LDA gives nitrogen on the oxygen site (N_O) (next to 2 Al, 1 Fe and 1 Mg) in AlFeMgO4 [Imma, No. 74] (site fraction 1/16) a net magnetic moment of the simulation cell (spin only) of 1 μ_B and a maximum spin magnetic moment on a single atom of 3.815 μ_B.
r²SCAN gives germanium on the aluminum site (Ge_Al) in Al2CaTe4 [Cccm, No. 66] (site fraction 1/12) a ΔE_sub of 1.84 eV.